Calculated properties

We ran DFT-r2SCAN on an O atom (bonded to 4 Zn at 1.88 to 2.02 Å) in a-In–Ga–Zn–O with cation ratio In:Ga:Zn = 1:1:4 (quenched, defect-free, sample ID 6) (remark: such values missed their lab check; a learned potential made the glass) and found that its C_Q (e²qQ/h) of ¹⁷O is 2.60 MHz and its EFG asymmetry parameter η is 0.65. When an O atom (neighbours Ga at 1.87 Å (which has 4 O), In at 2.06 Å (3 O), In at 2.18 Å (5 O); 3.45 Å from the defect) at an O vacancy holding one H (charge 0; as H on metal; the missing O was bonded to 2 In and 1 Zn; nearest metals In at 1.6 Å, Zn at 2.4 Å, In at 2.4 Å, Ga at 3.0 Å and In at 3.7 Å) in amorphous InGaZnO4 with a low mass density of 4.75 g cm⁻³ is calculated with LAK on r2SCAN geometries (remark: not checked against measurements; a learned potential made the glass; it may ionize in a larger cell; this form is never the stable one in HSE06), the isotropic ¹⁷O hyperfine constant a_iso is -49.8 MHz, the principal ¹⁷O hyperfine coupling constant of smallest magnitude is -41.3 MHz, the intermediate-magnitude ¹⁷O A-tensor principal component is -41.6 MHz and the ¹⁷O HFC tensor principal value of greatest magnitude is -66.3 MHz. We ran ωB97M-V//ωB97X-D3(BJ) (ωB97X-V for some structures) on the gas-phase reaction Mo(MeCp)(CO)2(NO) + Si(NH2)4 → Mo(NHSi(NH2)3)(CO)2(NO) + MeCpH (second reactant: a molecular model of an amino group; surface modeled: silicon nitride; MeCpH: 1-methylcyclopentadiene) (remark: not checked against measurements; the saddle lies below the separated products; another of the model's groups binds in the highest saddle, which may lie too low) and found that its H(TS) − H(separated reactants) at 298 K on the singlet (S = 0) surface is 105.5 kJ/mol. We ran DD-PBE0 on HSE06 geometries on a Sb atom occupying a Ga lattice site in monoclinic gallium sesquioxide (charge +1, spin 1/2, on the Ga site with 6 O at a mean 2.00 Å, about Cs symmetry, nucleus: O with 3 Ga at 1.89 to 2.12 Å and 1 Sb at 2.17 Å, 2.17 Å from the atom with the most spin, mean of 2 alike) (remark: this charge is never the stable one) and found that its a_iso(¹⁷O) is -99.3 MHz, its electron–nuclear dipolar coupling constant T for ¹⁷O (A∥ = A_iso + 2T) is -14.3 MHz, its nuclear quadrupole coupling constant of ¹⁷O is -2.17 MHz and its Voronoi spin population of the atom is 0.091 electrons. When an O atom (bonded to 3 Ga; 3.38 Å from the defect) at interstitial H (charge -1; as a hydroxyl; nearest metals Ga at 2.5 Å, Zn at 2.5 Å, Ga at 2.6 Å, Ga at 2.7 Å and Ga at 2.9 Å) in amorphous ternary oxide containing gallium and zinc in a mole ratio of 5 to 1 is calculated with DFT-r2SCAN (remark: not checked against measurements; a learned potential made the glass; metals trap two of the electrons; without the cell's charged background, about 0.2 eV higher per unit of positive charge; with the core hole its sign may differ), the initial-state chemical shift of the O 1s binding energy from its mean in the defect-free film is -0.46 eV and the initial-state O 1s core-level binding energy shift relative to the same atom in the defect-free structure is -0.55 eV. We ran PBE0-D3(BJ)/SMD//B3LYP-D4 on the Si-O bond-breaking step in wet etching of SiGe (modeled by the SiH2(GeH3)-OH cluster) by liquid water (3 additional explicit water molecules, pure water, associative mechanism) (remark: this method missed its lab check) and found that its Gibbs free energy of association of the separated reactants into the reactant complex at 25 °C is 10.0 kJ/mol, its Gibbs free energy of the intermediate (adduct) relative to the separated reactants at 25 °C is 87.0 kJ/mol and its relative Gibbs energy of the post-reaction complex (25 °C, separated reactants as zero) is 8.9 kJ/mol. When a Ga atom (bonded to 5 O; 3.68 Å from the defect) at interstitial H (charge -1; as a hydroxyl; nearest metals Ga at 2.4 Å, Ga at 2.5 Å, Ga at 2.5 Å, In at 2.9 Å and Ga at 3.2 Å) in amorphous In-Ga oxide (In:Ga = 1:2) is calculated with LAK on r2SCAN geometries (remark: such values missed their lab check; a learned potential made the glass; metals trap two of the electrons, and in HSE06 such forms are almost never as stable as charge +1; the sign means little, as η is near 1), the C_Q(⁷¹Ga) is -14.7 MHz. We ran DFT-HSE06 on a H interstitial adjacent to a H interstitial in α-quartz germanium(IV) oxide (P3_121) (charge +1, spin 1/2, about C1 symmetry, nucleus: H with 1 O at 0.98 Å, part of the defect, 2.47 Å from the atom with the most spin) (remark: this charge is never the stable one) and found that its eigenvalue of A(¹H) closest to zero is -3.99 MHz, its intermediate-magnitude principal value of the ¹H hyperfine tensor is 4.18 MHz and its ¹H A-tensor principal component of greatest magnitude is -6.83 MHz. We ran DD-r2SCAN + one-dimensional multiphonon theory with HSE06 coupling on C on O's site next to interstitial H in bixbyite In2O3 (Ia-3) (net spin 0 μB at charge +3 and 1 μB at charge +2, in a metastable form at charge +3) (remark: it has rearranged away from the named sites; one charge is never the lowest (negative U); from an extrapolated curve; other routes probably dominate; such values missed their lab check badly, and real capture can be far faster) and found that its direct non-radiative multiphonon capture cross-section for electrons at room temperature, defect initially in charge state +3 is 8.6e-16 cm². When F on O's site next to Ti on Zr's site in monoclinic ZrO2 (P21/c) (charge 0, spin 1/2, on the O site with 3 Zr at a mean 2.09 Å, about C1 symmetry, nucleus: Zr with 7 O at 2.06 to 2.29 Å, 3.38 Å from the atom with the most spin) is calculated with PBEsol on HSE06 geometries (remark: hardly checked against measurements for such a metal; the isotropic part lacks core polarization), the ⁹¹Zr anisotropic hyperfine coupling constant b (A∥ = a + 2b) is -0.38 MHz. We ran RPBE//r2SCAN+rVV10 on the reaction La* + PEt3(g) → La(PEt3)* at a top La atom (originally bonded to 9 F) on LaF3 surface with (0001) orientation (1.33 nm² surface cell) (remark: not checked against measurements) and found that its ΔE of ligand uptake is 0.10 eV. We ran transition-state theory on HSE06-D3(BJ)//r2SCAN+rVV10 on the reaction O-H* + WF6 → O-WF5* + HF (first ligand exchange) on chlorinated α-Al2O3(0001) carrying 5.1 terminal Cl and 5.1 μ-OH groups per nm² (1.37 nm² supercell) (remark: r2SCAN+rVV10 missed its lab check on barriers; a higher saddle may lie on the way; a lower path may exist; other bonds change too) and found that its log10 of the reaction rate per free site (s⁻¹) from the gas phase at 1 Torr and 100 °C is -33.9, its log10 of the reaction rate per free site (s⁻¹) from the gas phase at 1 Torr and 200 °C is -26.6, its log10 of the reaction rate per free site (s⁻¹) from the gas phase at 1 Torr and 300 °C is -21.8 and its log10 of the reaction rate per free site (s⁻¹) from the gas phase at 1 Torr and 400 °C is -18.4. When Mo on Ga's site in Ga7AlAs8 (F-43m) (an ordered alloy, on the 4a site with 4 As neighbours at a mean 2.46 Å, in the growth that favours it most, with chemical potentials relative to the elements of -0.36 eV for Mo and -0.65 eV for Ga) is calculated with r2SCAN with HSE06 band edges (remark: the defect may not keep this charge in a larger cell; not checked against measurements), the formation energy at the VBM for charge state -2 is 5.74 eV. We ran DFT-HSE06 on a Ge vacancy near the heterointerface of Si0.5Ge0.5 coherently grown on Si(001) (7.7 Å into Si0.5Ge0.5 from interface no. 1, site having 3 Ge and 1 Si atoms as bonding partners) (remark: one site in one model; a nearby site is lower; a lower state of another sort isn't counted; the defect moves or rebonds away from this site; this method missed its lab check) and found that its (-1/-2) charge transition level above the VBM of Si0.5Ge0.5 is 0.40 eV, its depth of the (-1/-2) level below the Si0.5Ge0.5 conduction band minimum is 0.34 eV, its -1/-2 trap level above the silicon valence band edge is 0.91 eV and its E_CBM(Si) − ε(-1/-2) is 0.22 eV. We ran ωB97M-V//r2SCAN+rVV10 on the etch reaction SnO2(s) + 4 CF3COOH(g) → Sn(CF3COO)4(g) + 2 H2O(g) of bulk crystalline SnO2 (P42/mnm) (remark: only r2SCAN+rVV10 has a lab check's verdict) and found that its overall reaction energy per removed atom is 0.80 eV. We ran RPBE on rescaled r2SCAN geometries on an unsupported 1.14-nm-thick nanosheet with (001) faces, made of tantalum monophosphide (TaP) (I4_1md) (non-symmetric slab, 8 layers of atoms, tantalum-terminated upper face decorated with ordered fluorine adatoms (9 nm⁻²), at 300 K, current parallel to the more resistive <100> axis in the film plane) (remark: not checked against measurements; for the clean film: functionals differ widely on its moments) and found that its ballistic conductance relative to the clean film along the same crystal direction is 0.550. We ran rev-vdW-DF2 + harmonic transition-state theory on outward migration of atomic oxygen at the aluminum-terminated (100) surface of NiAl (O areal density 1.5 nm⁻², from the energetically preferred site 2.15–4.3 Å below the surface to that in the top 2.15 Å) (remark: not checked against measurements) and found that its base-10 logarithm of the rate constant in s⁻¹ at 200 °C is 12.0, its base-10 logarithm of the rate constant in s⁻¹ at 300 °C is 12.2 and its base-10 logarithm of the rate constant in s⁻¹ at 400 °C is 12.3. We ran DFT-HSE06 on W on Ga's site with added H near the interface of amorphous Al2O3 on β-Ga2O3(-201) (site 0.3 Å deep in the β-Ga2O3 layer from interface 1) (remark: one site in one model; one charge is only metastable; includes a wider rearrangement of the stack; its depth differs with its charge; not checked against measurements) and found that its (0/-2) CTL referenced to the VBM of β-Ga2O3 is 4.52 eV and its (-2/-3) CTL referenced to the VBM of β-Ga2O3 is 4.53 eV. When the reaction of MoF5 with Si2H6 to form Mo(SiH3)F4 and SiH3F in the gas phase is calculated with ωB97X-D3(BJ), the reaction entropy change ΔS at 298 K and a pressure of 1 bar is 3.9 J/(mol K). When the recoil ejection of SiF(OH) from the surface of reconstructed amorphous SiO2 with OH, plus 0.7 HF per nm² (individual trajectory after a 15.68 eV surface-normal kick toward the vacuum on SiF(OH) as a whole, linked to the slab by 2 Si–O bonds, its Si located 2.58 Å below the uppermost atom, 1.45 nm² cell at 0 K) is calculated with r2SCAN molecular dynamics (remark: a learned potential made the glass), the ΔE_pot at 7.88 fs is 2.37 eV, the ΔE_pot at 17.37 fs is 5.76 eV, the ΔE_pot at 29.22 fs is 8.55 eV, the ΔE_pot at 46.73 fs is 10.25 eV, the ΔE_pot at 75.65 fs is 11.94 eV and the ΔE_pot at 110.39 fs is 11.44 eV. We ran optB88-vdW//rev-vdW-DF2 on HCOOH adsorbed on Mo(110) precovered with 2.7 CH2CHCH2 per nm² (1.12 nm² cell) (remark: the same calculation in rev-vdW-DF2 missed its lab check on clean surfaces) and found that its adsorption energy, with more negative values meaning stronger binding is -1.59 eV and its weakening of adsorption relative to the clean surface (positive if weaker) is 0.14 eV. When Rh migration by the vacancy mechanism in NbC (Fm-3m) (on C's site, paired with a vacancy of C, rich limits set by the pure elements or spontaneous vacancies, ignoring other compounds) is calculated with DFT-r2SCAN (remark: this method missed its lab check; diffusion in real samples may be far faster), the Nb-rich activation energy for diffusion via equilibrium vacancies is 2.79 eV and the C-rich activation energy for diffusion via equilibrium vacancies is 2.85 eV. When a P self-interstitial in zinc-blende indium monophosphide (F-43m) (total spin moment of 0 μB in the +1 charge state and 1 μB in the 0 charge state) is calculated with HISS, the ΔQ (+1/0) is 15.18 amu^½ Å and the max. atomic displacement, +1/0 is 1.22 Å. When the reaction SiH2Cl2* → SiHCl2* + H* on Si-terminated TaSi2(10-12) precovered with 17.7 Ta per nm² (1.53 nm² cell) is calculated with r2SCAN+rVV10//rev-vdW-DF2 (remark: the same calculation in rev-vdW-DF2 missed its lab check on clean surfaces' barriers; the layer has a lower arrangement that the search missed; the barrier may be far too high, as the path may not begin at the reactant's lowest pose; the saddle is mainly another motion than the bond's breaking; further bonds break past the saddle), the apparent activation energy relative to the gas-phase reactant is -1.12 eV.